Simulation summary

Task: estimate the PBE result for a two-dimensional crystal of MgSnI₄Br₂ (remark: doubtful: the cell and its end members may not have kept one structure).
Answer: mixing enthalpy ΔH_mix with respect to MgSnBr₆ and MgSnI₆ in the same 2D structure 2.371 meV per atom

Task: estimate the HSE06 result for a two-dimensional crystal of MgSnIBr₅ (remark: doubtful: it includes the strain energy of another functional's geometry).
Answer: mixing enthalpy ΔH_mix with respect to MgSnBr₆ and MgSnI₆ in the same 2D structure 2.567 meV per atom